{"formula": "BiMn2I", "sg": "No. 156", "xc": "GGA-PBEsol", "total magnetic moment per atom [μB/atom]": 0.00}
{"formula": "In2V2O3S3", "sg": "C2", "case": "spins alternating (010) planes", "xc": "GGA-PBE", "total magnetic moment per atom [μB/atom]": 0.00}
{"formula": "Fe7Mn", "sg": "No. 65", "case": "+1% biaxial strain in the (010) plane, other dimensions held", "xc": "GGA-PBEsol", "total magnetic moment per atom [μB/atom]": 1.98}
{"formula": "Fe2Sr2F9", "sg": "No. 4", "xc": "r²SCAN", "total magnetic moment per atom [μB/atom]": 0.04}